First-principles data

Compound, Space group, Case, Theory, Remark, Result
B2AsP, #26, -, HSE06, -, directional harmonic mean hole mass ⟨1/m_h*⟩⁻¹ 0.313 m₀
CuAl2Ru2, #83, 1/1 superlattice, r2SCAN, -, D(E) averaged from about 0.4 eV below to about 0.4 eV above E_F 0.599 states/eV per atom
Ta2Si, I4/mcm, -, r2SCAN, -, D(E) averaged from about 0.4 eV below to about 0.4 eV above E_F 0.538 states/eV per atom
RbAlAsH, #160, -, HSE06, -, enthalpy of formation -0.5 eV per atom
TiVN2, #166, 1/1 superlattice, WC, -, D(E) averaged from about 0.4 eV below to about 0.4 eV above E_F 0.586 states/eV per atom
Mn2FePb3, #65, -, PBEsol, -, magnetization M 1.1 μ_B/atom
Ta2Cr3Co, #166, -, PBEsol, doubtful, magnetization M 0.1 μ_B/atom
LaNiCu2, #160, -, PBEsol, -, D(E) averaged from about 0.4 eV below to about 0.4 eV above E_F 0.591 states/eV per atom
HfZrB, #10, 1/1 superlattice, PBEsol, -, enthalpy of formation -0.5 eV per atom
YLu, #164, 2/2 superlattice, LAK, -, D(E) averaged from about 0.4 eV below to about 0.4 eV above E_F 1.517 states/eV per atom
ordered YSn0.5Ge0.5, #12, 2/2 superlattice, PBEsol, -, B_0 78 GPa
VAgAu, Cm, 1 + 1 superlattice, PET-OMAD-S (machine-learned potential), -, B_0 137 GPa
ZnHgAs2P2, C2, 1 + 1 superlattice, PET-OMAD-S (machine-learned potential), -, average volume per atom 21 Å³ per atom
MgYCuAs2, #156, -, vdW-DF2, -, enthalpy of formation -0.8 eV per atom
RbCN, R3m, -, r2SCAN, -, computed electronic band gap 5.4 eV
Zr8FeNiCo2, #90, 2/2 superlattice, r2SCAN, -, enthalpy of formation -0.2 eV per atom
TaVPd, #99, 1/1 superlattice, revTPSS, -, reflectivity R(λ = 589 nm) 58.36 %; Im(ñ) at 589 nm 3.658; refractive index at 193 nm 1.204; Im(ñ) at 193 nm 2.547
CoFeAl4, #123, -, PBEsol, -, crystal density 4.922 g/cm³; mean distance to the closest neighbouring atom 2.476 angstrom; unit cell dimension a 2.995 angstrom; unit cell dimension c 8.373 angstrom; average distance d_avg from Co to the 8 nearest atoms 2.477 angstrom
Si4N4SO, Cm, -, r2SCAN, -, average volume per atom 12 Å³ per atom
MgZnSi, #59, 2/2 superlattice, PET-OMat-S (machine-learned potential), -, enthalpy of formation 0.0 eV per atom
Zn2C3, #12, -, PET-OMat-S (machine-learned potential), doubtful, average volume per atom 12 Å³ per atom
CaMgSbI, -, "sheet, two layers, parallel, I over Ca", r2SCAN, -, electron affinity (EA) 3.6 eV
1T-vanadium ditelluride, #164, -, r2SCAN+rVV10, -, D(E) averaged from about 0.4 eV below to about 0.4 eV above E_F 0.713 states/eV per atom; spin polarization near the Fermi level 72.26 %; maximum atom-resolved spin moment 1.585 Bohr magnetons
Zr3Ru2Ir, #123, -, r2SCAN, -, average volume per atom 17 Å³ per atom